Formula & Space group & Case & Functional & Result & experiment \\
\hline
rhombohedral Be₄NaSb₃ & R-3m, No. 166 & - & r²SCAN & volumetric mass density 4.330 g/cc; mean nearest-neighbor separation 2.534 Å; cell length a 4.097 Å; c 33.59 Å; average distance from the Sb site to its first coordination shell 2.535 Å & - \\
rhombohedral cadmium metastannate (CdSnO₃) & R-3c, No. 167 & (0001) in-plane biaxial strain of +2% & HSE06 & theoretical electronic band gap 2.2 eV & unstrained CdSnO3 (perovskite): band gap = 3.0 eV \\
tetragonal InPd₃Mg₄ & P4/mmm, No. 123 & - & PET-MAD-S 1.6 (machine-learned potential) & bulk modulus 79 GPa & - \\
tetragonal BiLa₂ & I4/mmm, No. 139 & cell parameters taken from La₂Sb & r²SCAN & mean nearest-neighbor separation 3.321 Å; avg. NN distance at the Bi site (9 neighbors) 3.400 Å & - \\